Pb5 S1 Se5 (space group C2/m) / MS-PBEl / density of states within about 0.4 eV of the Fermi energy 0.531 states/eV per atom
Hf5Si4 (space group P63/mcm), As substituting for Si (8-fold site), 12.5% As / GAM / density of states within about 0.4 eV of the Fermi energy 0.395 states/eV per atom
Ag4 Cu1 (space group I4/mmm), neutral Cu antisite on the Ag site (Cu_Ag) (next to 8 Ag and 4 Cu), 25-site supercell / HSEsol / density of states within about 0.4 eV of the Fermi energy 0.224 states/eV per atom
C2 Mo1 Ta1 V1 (space group R3m), neutral missing Mo atom (Va_Mo), 35-site supercell / r2SCAN+SOC / density of states within about 0.4 eV of the Fermi energy 0.507 states/eV per atom
FeSi-type PdAl / r2SCAN / density of states within about 0.4 eV of the Fermi energy 0.273 states/eV per atom
Mo4 Si10 V1 (space group I4/mmm), Sb replacing Si (Sb_Si) (site 5 of 5), x_Sb = 10% / r2SCAN+rVV10 / density of states within about 0.4 eV of the Fermi energy 0.165 states/eV per atom
PdAl2 (space group Fm-3m) / r2SCAN / density of states within about 0.4 eV of the Fermi energy 0.379 states/eV per atom
CaLaPd5P2 (space group P4/mmm), Hf substituting for Ca, 1 in 4 / vdW-DF2 / density of states within about 0.4 eV of the Fermi energy 0.305 states/eV per atom
SrMgZn (space group P-6m2), Cd substituting for Zn, 1 in 12 / HSE06 / density of states within about 0.4 eV of the Fermi energy 0.639 states/eV per atom
Al1 Fe3 (space group Immm) / r2SCAN (remark: doubtful: it relaxed to a cell whose proportions differ from the given one's by over 8%) / density of states within about 0.4 eV of the Fermi energy 0.570 states/eV per atom / spin polarization ratio near the Fermi energy -39.90 % / Hill-averaged shear modulus GH 45.82 GPa / Young's modulus E in the Hill approximation 125.5 GPa / highest spin magnetic moment among all atomic sites 2.653 Bohr magnetons / Poisson's ratio νH in the Hill approximation 0.370 [measured: Al1 Fe3 (D03, Fm-3m): Young's modulus 141 GPa (298 K), ordered moment 2.14 μB (for Fe, the other Fe site, not Fe1)]
Ir1 Si1 Sr1 (space group P4/nmm), neutral H interstitial defect (H_i), 24-site supercell / HISS / density of states within about 0.4 eV of the Fermi energy 0.351 states/eV per atom
Cr3 Ni12 Zn1 (space group P4/mmm) / r2SCAN+rVV10 / density of states within about 0.4 eV of the Fermi energy 1.092 states/eV per atom / spin polarization ratio near the Fermi energy 28.43 % / highest spin magnetic moment among all atomic sites 2.691 Bohr magnetons
famatinite (Cu3SbS4), Au replacing Sb (Au_Sb), on 1 of 4 sublattice sites / HSE06 / density of states within about 0.4 eV of the Fermi energy 0.184 states/eV per atom
Al3 As1 N2 (space group P63mc) / r2SCAN / density of states within about 0.4 eV of the Fermi energy 0.084 states/eV per atom
Al3 Rh1 Sc2 Si2 Y1 (space group Amm2), neutral Al antisite on the Y site (Al_Y), 36-site supercell / r2SCAN / density of states within about 0.4 eV of the Fermi energy 0.314 states/eV per atom
Ge7 Sn5 (space group P2), neutral missing Sn atom (v_Sn) (site 4 of 4), 24-site supercell / PBEsol / density of states within about 0.4 eV of the Fermi energy 0.316 states/eV per atom